Relaxed structures from a DFT study of the etch step *Ta + *Cl → TaCl(g) (the Ta is an adatom, and takes Cl from the terrace) on Ta(110) with 0.8 Cl per nm² on its terrace

They can include metastable forms and reference structures, such as a clean host or a free molecule. Learned potentials proposed many of the starting structures, and made any amorphous part.

A slab (1 Cl and 65 Ta atoms), relaxed in r2SCAN+rVV10 with the first 32 atoms held:
66
Lattice="11.4097 0 0 -3.8032 10.7572 0 0 0 22.5" pbc="T T F"
Ta 0.951 1.345 6
Ta 3.803 1.345 6
Ta 6.656 1.345 6
Ta 9.508 1.345 6
Ta 0 4.034 6
Ta 2.852 4.034 6
Ta 5.705 4.034 6
Ta 8.557 4.034 6
Ta -0.951 6.723 6
Ta 1.902 6.723 6
Ta 4.754 6.723 6
Ta 7.606 6.723 6
Ta -1.902 9.412 6
Ta 0.951 9.412 6
Ta 3.803 9.412 6
Ta 6.656 9.412 6
Ta 0 0 8.329
Ta 2.852 0 8.329
Ta 5.705 0 8.329
Ta 8.557 0 8.329
Ta -0.951 2.689 8.329
Ta 1.902 2.689 8.329
Ta 4.754 2.689 8.329
Ta 7.606 2.689 8.329
Ta -1.902 5.379 8.329
Ta 0.951 5.379 8.329
Ta 3.803 5.379 8.329
Ta 6.656 5.379 8.329
Ta -2.852 8.068 8.329
Ta 0 8.068 8.329
Ta 2.852 8.068 8.329
Ta 5.705 8.068 8.329
Ta 0.936 1.326 10.629
Ta 3.816 1.341 10.65
Ta 9.504 1.348 10.633
Ta 2.858 4.029 10.586
Ta 8.553 4.025 10.624
Ta 4.767 6.743 10.629
Ta 0.958 9.419 10.624
Ta 3.798 9.415 10.633
Ta 6.653 9.414 10.64
Ta 6.661 1.34 10.664
Ta 0 4.044 10.674
Ta 5.713 4.022 10.65
Ta -0.952 6.725 10.703
Ta 1.893 6.72 10.675
Ta 7.614 6.719 10.657
Ta -1.895 9.407 10.657
Ta 1.862 2.603 12.822
Ta 3.874 5.445 12.819
Ta 7.663 2.685 12.906
Ta 10.431 2.69 12.893
Ta 6.694 5.344 12.906
Ta 9.425 5.316 12.946
Ta 2.842 8.095 12.894
Ta 5.72 8.109 12.921
Ta 8.516 8.098 12.889
Ta 0.03 8.167 12.947
Ta -0.907 10.734 12.908
Ta 1.924 10.704 12.906
Ta 7.573 10.729 12.919
Ta 4.761 10.751 12.88
Ta 4.759 2.683 12.956
Ta 1.022 5.328 13.037
Ta 2.911 4.002 14.694
Cl -0.645 6.507 14.746

A slab (1 Cl and 65 Ta atoms, net moment 0.7 μB), relaxed in r2SCAN+rVV10 with the first 32 atoms held:
66
Lattice="11.4097 0 0 -3.8032 10.7572 0 0 0 22.5" pbc="T T F"
Ta 0.951 1.345 6
Ta 3.803 1.345 6
Ta 6.656 1.345 6
Ta 9.508 1.345 6
Ta 0 4.034 6
Ta 2.852 4.034 6
Ta 5.705 4.034 6
Ta 8.557 4.034 6
Ta -0.951 6.723 6
Ta 1.902 6.723 6
Ta 4.754 6.723 6
Ta 7.606 6.723 6
Ta -1.902 9.412 6
Ta 0.951 9.412 6
Ta 3.803 9.412 6
Ta 6.656 9.412 6
Ta 0 0 8.329
Ta 2.852 0 8.329
Ta 5.705 0 8.329
Ta 8.557 0 8.329
Ta -0.951 2.689 8.329
Ta 1.902 2.689 8.329
Ta 4.754 2.689 8.329
Ta 7.606 2.689 8.329
Ta -1.902 5.379 8.329
Ta 0.951 5.379 8.329
Ta 3.803 5.379 8.329
Ta 6.656 5.379 8.329
Ta -2.852 8.068 8.329
Ta 0 8.068 8.329
Ta 2.852 8.068 8.329
Ta 5.705 8.068 8.329
Ta 0.933 1.322 10.626
Ta 9.504 1.347 10.632
Ta 2.859 4.029 10.594
Ta 8.554 4.024 10.626
Ta 4.771 6.747 10.625
Ta 0.959 9.42 10.626
Ta 3.8 9.415 10.632
Ta 6.652 9.415 10.635
Ta 3.812 1.34 10.651
Ta 6.661 1.34 10.665
Ta 0.004 4.042 10.676
Ta 5.712 4.026 10.651
Ta -0.951 6.724 10.702
Ta 1.896 6.718 10.676
Ta 7.614 6.72 10.656
Ta -1.896 9.408 10.655
Ta 1.87 2.612 12.824
Ta 3.867 5.437 12.822
Ta 7.663 2.685 12.904
Ta 10.438 2.689 12.891
Ta 6.689 5.345 12.906
Ta 9.426 5.313 12.943
Ta 2.845 8.09 12.892
Ta 5.72 8.107 12.911
Ta 8.517 8.098 12.888
Ta 0.034 8.167 12.943
Ta -0.91 10.736 12.908
Ta 1.925 10.705 12.905
Ta 7.575 10.728 12.911
Ta 4.762 10.751 12.879
Ta 4.761 2.685 12.962
Ta 1.023 5.327 13.045
Ta 2.919 3.991 14.73
Cl -0.664 6.521 14.742

A slab (1 Cl and 65 Ta atoms), relaxed in r2SCAN+rVV10 with the first 32 atoms held:
66
Lattice="11.4097 0 0 -3.8032 10.7572 0 0 0 22.5" pbc="T T F"
Ta 0.951 1.345 6
Ta 3.803 1.345 6
Ta 6.656 1.345 6
Ta 9.508 1.345 6
Ta 0 4.034 6
Ta 2.852 4.034 6
Ta 5.705 4.034 6
Ta 8.557 4.034 6
Ta -0.951 6.723 6
Ta 1.902 6.723 6
Ta 4.754 6.723 6
Ta 7.606 6.723 6
Ta -1.902 9.412 6
Ta 0.951 9.412 6
Ta 3.803 9.412 6
Ta 6.656 9.412 6
Ta 0 0 8.329
Ta 2.852 0 8.329
Ta 5.705 0 8.329
Ta 8.557 0 8.329
Ta -0.951 2.689 8.329
Ta 1.902 2.689 8.329
Ta 4.754 2.689 8.329
Ta 7.606 2.689 8.329
Ta -1.902 5.379 8.329
Ta 0.951 5.379 8.329
Ta 3.803 5.379 8.329
Ta 6.656 5.379 8.329
Ta -2.852 8.068 8.329
Ta 0 8.068 8.329
Ta 2.852 8.068 8.329
Ta 5.705 8.068 8.329
Ta 0.95 1.346 10.638
Ta 6.658 1.339 10.639
Ta -0.001 4.038 10.645
Ta 2.833 4.022 10.619
Ta 5.716 4.024 10.645
Ta -0.956 6.729 10.649
Ta 4.747 6.72 10.585
Ta 6.671 9.433 10.619
Ta 9.505 1.343 10.653
Ta 3.807 1.351 10.653
Ta 8.568 4.026 10.656
Ta 1.892 6.736 10.71
Ta 7.618 6.71 10.658
Ta -1.907 9.414 10.65
Ta 0.937 9.428 10.661
Ta 3.793 9.408 10.656
Ta 3.764 5.271 12.803
Ta 5.773 8.134 12.808
Ta -0.009 0.039 12.914
Ta 2.805 0.022 12.902
Ta 5.646 0.065 12.885
Ta 7.65 2.632 12.9
Ta -0.916 2.688 12.894
Ta 1.888 2.682 12.916
Ta 4.819 2.67 12.915
Ta -1.87 5.359 12.872
Ta -2.839 8.062 12.922
Ta -0.114 8.14 12.919
Ta 4.695 10.755 12.912
Ta 0.906 5.347 12.992
Ta 6.658 5.356 12.952
Ta 2.93 8.075 13.025
Ta 4.87 6.683 14.678
Cl 1.23 7.13 14.811

A slab (1 Cl and 65 Ta atoms, net moment 0.8 μB), relaxed in r2SCAN+rVV10 with the first 32 atoms held:
66
Lattice="11.4097 0 0 -3.8032 10.7572 0 0 0 22.5" pbc="T T F"
Ta 0.951 1.345 6
Ta 3.803 1.345 6
Ta 6.656 1.345 6
Ta 9.508 1.345 6
Ta 0 4.034 6
Ta 2.852 4.034 6
Ta 5.705 4.034 6
Ta 8.557 4.034 6
Ta -0.951 6.723 6
Ta 1.902 6.723 6
Ta 4.754 6.723 6
Ta 7.606 6.723 6
Ta -1.902 9.412 6
Ta 0.951 9.412 6
Ta 3.803 9.412 6
Ta 6.656 9.412 6
Ta 0 0 8.329
Ta 2.852 0 8.329
Ta 5.705 0 8.329
Ta 8.557 0 8.329
Ta -0.951 2.689 8.329
Ta 1.902 2.689 8.329
Ta 4.754 2.689 8.329
Ta 7.606 2.689 8.329
Ta -1.902 5.379 8.329
Ta 0.951 5.379 8.329
Ta 3.803 5.379 8.329
Ta 6.656 5.379 8.329
Ta -2.852 8.068 8.329
Ta 0 8.068 8.329
Ta 2.852 8.068 8.329
Ta 5.705 8.068 8.329
Ta 0.95 1.348 10.634
Ta 6.658 1.338 10.642
Ta -0.001 4.037 10.644
Ta 2.83 4.018 10.616
Ta 5.713 4.024 10.647
Ta 4.747 6.719 10.593
Ta -1.908 9.415 10.648
Ta 6.673 9.437 10.615
Ta 9.505 1.343 10.653
Ta 3.807 1.351 10.651
Ta 8.567 4.026 10.656
Ta -0.957 6.73 10.65
Ta 1.894 6.735 10.712
Ta 7.616 6.713 10.657
Ta 0.937 9.428 10.661
Ta 3.795 9.406 10.658
Ta 3.768 5.278 12.804
Ta 5.764 8.126 12.81
Ta -0.011 0.039 12.903
Ta 2.805 0.022 12.899
Ta 5.646 0.062 12.886
Ta 7.65 2.632 12.9
Ta -0.916 2.688 12.894
Ta 1.887 2.684 12.91
Ta 4.819 2.672 12.912
Ta -1.87 5.359 12.873
Ta -2.846 8.062 12.919
Ta -0.115 8.143 12.92
Ta 4.697 10.75 12.91
Ta 0.906 5.349 12.989
Ta 6.663 5.358 12.959
Ta 2.931 8.071 13.033
Ta 4.889 6.655 14.712
Cl 1.224 7.13 14.813

A slab (1 Cl and 65 Ta atoms), relaxed in r2SCAN+rVV10 with the first 32 atoms held:
66
Lattice="11.4097 0 0 -3.8032 10.7572 0 0 0 22.5" pbc="T T F"
Ta 0.951 1.345 6
Ta 3.803 1.345 6
Ta 6.656 1.345 6
Ta 9.508 1.345 6
Ta 0 4.034 6
Ta 2.852 4.034 6
Ta 5.705 4.034 6
Ta 8.557 4.034 6
Ta -0.951 6.723 6
Ta 1.902 6.723 6
Ta 4.754 6.723 6
Ta 7.606 6.723 6
Ta -1.902 9.412 6
Ta 0.951 9.412 6
Ta 3.803 9.412 6
Ta 6.656 9.412 6
Ta 0 0 8.329
Ta 2.852 0 8.329
Ta 5.705 0 8.329
Ta 8.557 0 8.329
Ta -0.951 2.689 8.329
Ta 1.902 2.689 8.329
Ta 4.754 2.689 8.329
Ta 7.606 2.689 8.329
Ta -1.902 5.379 8.329
Ta 0.951 5.379 8.329
Ta 3.803 5.379 8.329
Ta 6.656 5.379 8.329
Ta -2.852 8.068 8.329
Ta 0 8.068 8.329
Ta 2.852 8.068 8.329
Ta 5.705 8.068 8.329
Ta 3.81 1.345 10.646
Ta 6.648 1.345 10.641
Ta 9.5 1.335 10.622
Ta 1.896 6.712 10.577
Ta 4.762 6.711 10.649
Ta 7.607 6.722 10.645
Ta 3.823 9.442 10.609
Ta 6.658 9.403 10.64
Ta 0.963 1.342 10.658
Ta 0.002 4.024 10.679
Ta 2.87 4.027 10.666
Ta 5.712 4.031 10.658
Ta 8.561 4.038 10.652
Ta -0.954 6.722 10.666
Ta -1.905 9.409 10.665
Ta 0.937 9.42 10.655
Ta 2.93 8.181 12.757
Ta 2.857 0.018 12.907
Ta 5.667 0.027 12.92
Ta 8.579 0.048 12.911
Ta 2 2.627 12.935
Ta 4.788 2.649 12.917
Ta 10.376 2.581 12.949
Ta 7.601 2.688 12.886
Ta 6.681 5.371 12.908
Ta 9.436 5.431 12.904
Ta 5.755 8.023 12.907
Ta 8.518 8.064 12.915
Ta 7.615 10.725 12.861
Ta 0.939 5.34 12.956
Ta 3.79 5.398 12.958
Ta 0.021 8.042 12.969
Ta 2.022 6.944 14.706
Cl 0.359 3.619 14.758

A slab (1 Cl and 65 Ta atoms, net moment 0.7 μB), relaxed in r2SCAN+rVV10 with the first 32 atoms held:
66
Lattice="11.4097 0 0 -3.8032 10.7572 0 0 0 25" pbc="T T F"
Ta 0.951 1.345 6
Ta 3.803 1.345 6
Ta 6.656 1.345 6
Ta 9.508 1.345 6
Ta 0 4.034 6
Ta 2.852 4.034 6
Ta 5.705 4.034 6
Ta 8.557 4.034 6
Ta -0.951 6.723 6
Ta 1.902 6.723 6
Ta 4.754 6.723 6
Ta 7.606 6.723 6
Ta -1.902 9.412 6
Ta 0.951 9.412 6
Ta 3.803 9.412 6
Ta 6.656 9.412 6
Ta 0 0 8.329
Ta 2.852 0 8.329
Ta 5.705 0 8.329
Ta 8.557 0 8.329
Ta -0.951 2.689 8.329
Ta 1.902 2.689 8.329
Ta 4.754 2.689 8.329
Ta 7.606 2.689 8.329
Ta -1.902 5.379 8.329
Ta 0.951 5.379 8.329
Ta 3.803 5.379 8.329
Ta 6.656 5.379 8.329
Ta -2.852 8.068 8.329
Ta 0 8.068 8.329
Ta 2.852 8.068 8.329
Ta 5.705 8.068 8.329
Ta 0.934 1.322 10.626
Ta 9.504 1.347 10.632
Ta 2.859 4.029 10.594
Ta 8.553 4.024 10.626
Ta 4.771 6.747 10.625
Ta 0.959 9.42 10.626
Ta 3.8 9.415 10.632
Ta 6.653 9.414 10.635
Ta 3.813 1.34 10.652
Ta 6.661 1.34 10.665
Ta 0.004 4.041 10.676
Ta 5.712 4.026 10.652
Ta -0.951 6.724 10.702
Ta 1.896 6.717 10.676
Ta 7.614 6.72 10.656
Ta -1.896 9.407 10.656
Ta 1.869 2.611 12.823
Ta 3.867 5.437 12.822
Ta 7.664 2.683 12.904
Ta 10.438 2.689 12.891
Ta 6.69 5.346 12.906
Ta 9.426 5.313 12.942
Ta 2.845 8.09 12.892
Ta 5.721 8.108 12.911
Ta 8.517 8.098 12.889
Ta 0.035 8.167 12.943
Ta -0.91 10.736 12.908
Ta 1.927 10.705 12.904
Ta 7.575 10.728 12.911
Ta 4.762 10.75 12.879
Ta 4.761 2.684 12.962
Ta 1.023 5.327 13.045
Ta 2.919 3.99 14.729
Cl -0.667 6.522 14.741

A molecule (1 Cl and 1 Ta atoms, net moment 2 μB), relaxed in r2SCAN+rVV10:
2
pbc="F F F"
Ta 0.844 -0.629 -0.4
Cl -0.844 0.629 0.4

A molecule (1 Cl and 1 Ta atoms, net moment 4 μB), relaxed in r2SCAN+rVV10:
2
pbc="F F F"
Ta -0.03 0.008 -1.137
Cl 0.03 -0.008 1.137

A slab (1 Cl and 65 Ta atoms), relaxed in r2SCAN+rVV10 with the first 32 atoms held:
66
Lattice="11.4097 0 0 -3.8032 10.7572 0 0 0 25" pbc="T T F"
Ta 0.951 1.345 6
Ta 3.803 1.345 6
Ta 6.656 1.345 6
Ta 9.508 1.345 6
Ta 0 4.034 6
Ta 2.852 4.034 6
Ta 5.705 4.034 6
Ta 8.557 4.034 6
Ta -0.951 6.723 6
Ta 1.902 6.723 6
Ta 4.754 6.723 6
Ta 7.606 6.723 6
Ta -1.902 9.412 6
Ta 0.951 9.412 6
Ta 3.803 9.412 6
Ta 6.656 9.412 6
Ta 0 0 8.329
Ta 2.852 0 8.329
Ta 5.705 0 8.329
Ta 8.557 0 8.329
Ta -0.951 2.689 8.329
Ta 1.902 2.689 8.329
Ta 4.754 2.689 8.329
Ta 7.606 2.689 8.329
Ta -1.902 5.379 8.329
Ta 0.951 5.379 8.329
Ta 3.803 5.379 8.329
Ta 6.656 5.379 8.329
Ta -2.852 8.068 8.329
Ta 0 8.068 8.329
Ta 2.852 8.068 8.329
Ta 5.705 8.068 8.329
Ta 0.953 1.346 10.645
Ta 3.79 1.335 10.631
Ta 6.658 1.342 10.649
Ta -0.002 4.029 10.646
Ta 5.693 4.042 10.599
Ta 8.561 4.033 10.649
Ta 7.611 6.739 10.632
Ta -1.899 9.411 10.639
Ta 3.807 9.416 10.645
Ta 6.655 9.411 10.646
Ta 9.514 1.34 10.661
Ta 2.846 4.048 10.665
Ta -0.946 6.718 10.654
Ta 1.897 6.726 10.668
Ta 4.739 6.725 10.665
Ta 0.956 9.408 10.655
Ta 4.733 2.626 12.839
Ta 6.708 5.42 12.839
Ta -0.903 2.665 12.907
Ta 1.868 2.719 12.875
Ta 7.594 2.698 12.927
Ta -1.884 5.345 12.92
Ta 0.881 5.396 12.895
Ta -2.834 8.077 12.902
Ta -0.029 8.087 12.903
Ta 2.811 8.126 12.897
Ta 5.664 8.088 12.875
Ta -3.791 10.749 12.889
Ta -0.953 10.736 12.903
Ta 4.793 10.72 12.907
Ta 1.939 10.752 12.921
Ta 3.786 5.392 13.135
Ta 5.742 4.007 14.819
Cl 3.903 5.301 15.684

A slab (1 Cl and 65 Ta atoms, net moment 0.7 μB), relaxed in r2SCAN+rVV10 with the first 32 atoms held:
66
Lattice="11.4097 0 0 -3.8032 10.7572 0 0 0 25" pbc="T T F"
Ta 0.951 1.345 6
Ta 3.803 1.345 6
Ta 6.656 1.345 6
Ta 9.508 1.345 6
Ta 0 4.034 6
Ta 2.852 4.034 6
Ta 5.705 4.034 6
Ta 8.557 4.034 6
Ta -0.951 6.723 6
Ta 1.902 6.723 6
Ta 4.754 6.723 6
Ta 7.606 6.723 6
Ta -1.902 9.412 6
Ta 0.951 9.412 6
Ta 3.803 9.412 6
Ta 6.656 9.412 6
Ta 0 0 8.329
Ta 2.852 0 8.329
Ta 5.705 0 8.329
Ta 8.557 0 8.329
Ta -0.951 2.689 8.329
Ta 1.902 2.689 8.329
Ta 4.754 2.689 8.329
Ta 7.606 2.689 8.329
Ta -1.902 5.379 8.329
Ta 0.951 5.379 8.329
Ta 3.803 5.379 8.329
Ta 6.656 5.379 8.329
Ta -2.852 8.068 8.329
Ta 0 8.068 8.329
Ta 2.852 8.068 8.329
Ta 5.705 8.068 8.329
Ta 0.951 1.34 10.629
Ta 3.806 1.344 10.649
Ta 6.657 1.346 10.644
Ta -0.002 4.025 10.631
Ta 5.716 4.017 10.645
Ta 4.749 6.717 10.601
Ta -1.904 9.406 10.649
Ta 3.795 9.429 10.644
Ta 6.669 9.433 10.611
Ta 9.505 1.344 10.651
Ta 2.853 4.022 10.651
Ta 8.567 4.028 10.657
Ta -0.946 6.719 10.657
Ta 1.896 6.736 10.698
Ta 7.619 6.72 10.654
Ta 0.945 9.414 10.66
Ta 5.763 8.152 12.8
Ta 0.021 0.011 12.899
Ta 5.67 0.033 12.902
Ta 8.501 0.02 12.913
Ta 1.905 2.636 12.89
Ta 7.658 2.634 12.905
Ta -0.928 2.693 12.89
Ta 4.803 2.68 12.912
Ta 0.891 5.344 12.934
Ta 3.809 5.297 12.881
Ta -1.856 5.356 12.912
Ta 6.661 5.363 12.942
Ta -2.832 8.041 12.932
Ta -0.07 8.103 12.895
Ta -0.969 10.756 12.895
Ta 2.897 8.144 12.983
Cl 2.338 6.405 14.838
Ta 5.028 6.683 14.756

A slab (1 Cl and 65 Ta atoms, net moment 0.6 μB), relaxed in r2SCAN+rVV10 with the first 32 atoms held:
66
Lattice="11.4097 0 0 -3.8032 10.7572 0 0 0 25" pbc="T T F"
Ta 0.951 1.345 6
Ta 3.803 1.345 6
Ta 6.656 1.345 6
Ta 9.508 1.345 6
Ta 0 4.034 6
Ta 2.852 4.034 6
Ta 5.705 4.034 6
Ta 8.557 4.034 6
Ta -0.951 6.723 6
Ta 1.902 6.723 6
Ta 4.754 6.723 6
Ta 7.606 6.723 6
Ta -1.902 9.412 6
Ta 0.951 9.412 6
Ta 3.803 9.412 6
Ta 6.656 9.412 6
Ta 0 0 8.329
Ta 2.852 0 8.329
Ta 5.705 0 8.329
Ta 8.557 0 8.329
Ta -0.951 2.689 8.329
Ta 1.902 2.689 8.329
Ta 4.754 2.689 8.329
Ta 7.606 2.689 8.329
Ta -1.902 5.379 8.329
Ta 0.951 5.379 8.329
Ta 3.803 5.379 8.329
Ta 6.656 5.379 8.329
Ta -2.852 8.068 8.329
Ta 0 8.068 8.329
Ta 2.852 8.068 8.329
Ta 5.705 8.068 8.329
Ta 0.954 1.344 10.649
Ta 3.804 1.346 10.644
Ta 9.508 1.34 10.629
Ta 2.863 4.017 10.645
Ta 8.555 4.025 10.632
Ta 1.897 6.716 10.599
Ta 0.942 9.429 10.645
Ta 3.816 9.432 10.612
Ta 6.653 9.406 10.649
Ta 6.652 1.344 10.651
Ta 0 4.023 10.651
Ta 5.715 4.028 10.656
Ta -0.957 6.737 10.697
Ta 4.766 6.719 10.654
Ta 7.61 6.719 10.656
Ta -1.907 9.414 10.66
Ta 2.91 8.153 12.799
Ta 2.817 0.033 12.901
Ta 5.646 0.018 12.913
Ta 8.579 0.011 12.897
Ta 11.391 0 12.896
Ta 4.806 2.634 12.904
Ta 10.463 2.635 12.889
Ta 1.951 2.682 12.913
Ta 7.628 2.694 12.891
Ta 0.957 5.297 12.881
Ta 9.447 5.347 12.935
Ta 3.806 5.364 12.942
Ta 6.701 5.356 12.911
Ta 5.722 8.04 12.933
Ta 8.483 8.103 12.893
Ta 0.04 8.143 12.986
Cl -0.506 6.404 14.842
Ta 2.168 6.695 14.756
